DFT results

When ordered LaP0.5As0.5 (R-3m) is calculated with DFT-HSE06, the theoretical energy band gap is 0.0 eV.
When stannite Cu2CdSiTe4 (I-42m) (-1% uniaxial strain along [100]) is calculated with sX-LDA, the theoretical energy band gap is 1.3 eV.